{"formula": "aqueous conversion of [Si(C2O4)2(OH)(H2O)]⁻ (octahedral, singlet, ligand bound by 4 carboxyl O) to [Si(C2O4)2(OH)]⁻ (trigonal bipyramidal, singlet, ligand bound by 4 carboxyl O)", "case": "balanced by liquid water; ligand, in any protonation state: oxalate", "xc": "LC-ωPBE-D3(BJ)/SMD//B3LYP-D4 with no outer waters", "remark": "not checked against measurements", "standard free energy change ΔG° at 25 °C [kJ mol⁻¹]": -4.5}
{"formula": "aqueous conversion of [Fe(C6H5O7)(H2O)3]⁻ (octahedral, quintet, ligand bound by 1 alcohol OH and 2 carboxyl O, protonated at coordinated alcohol O) to [Fe(C6H5O7)(H2O)2]⁻ (trigonal bipyramidal, quintet, ligand bound by 1 alcohol OH and 2 carboxyl O, protonated at coordinated alcohol O)", "case": "balanced by liquid water; ligand, in any protonation state: citrate", "xc": "LC-ωPBE-D3(BJ)/SMD//B3LYP-D4 with no outer waters", "remark": "not checked against measurements", "standard free energy change ΔG° at 25 °C [kJ mol⁻¹]": 9.2}